Formula; Space group; Theory; Result
Ac6MnSi2S14; P3; r²SCAN+rVV10; volume per atom 25.1 Å³ per atom
Ga3Ru4Cr; I4/mmm, no. 139; r²SCAN; "Ru–Ga nearest-neighbor distance 2.58 Å; Cr–Ru nearest-neighbor distance 2.61 Å"